Calculated properties

## amorphous Si3N4 with 4.3 NH2 and 4.3 NH per nm², carrying the product of N-H* + Ru(dmpd)2 → N-Ru(dmpd)* + Hdmpd, reaction Ru(dmpd)* + H2 → RuH* + Hdmpd, supercell area 1.16 nm², p_gas = 10 Pa
transition-state theory on ωB97M-V//r2SCAN+rVV10 results
remark: not checked against measurements; its edge-sharing tetrahedra may be unusually reactive; one patch of a glass that a learned potential made; the precursor's own reaction is doubtful; the slab has a lower form
Arrhenius activation energy of desorption of the gaseous product (250 °C): 1.87 eV
log10 of the rate constant of desorption of the gaseous product in s⁻¹ (250 °C): 1.9

## Si(100)-(2×1), with one H on each dimer atom, carrying the product of Si-H* + MoO2Cl2 → Si-MoO2Cl* + HCl (with one of its O inserted into a bond of the surface), reaction MoOCl(μ-O)* + H2 → MoHO(μ-O)* + HCl, supercell area 1.18 nm², p_gas = 10 Pa
transition-state theory on optB88-vdW//r2SCAN+rVV10 results
remark: not checked against measurements; the precursor's own reaction is doubtful
Arrhenius activation energy of desorption of the gaseous product (250 °C): 0.64 eV
log10 of the rate constant of desorption of the gaseous product in s⁻¹ (250 °C): 10.0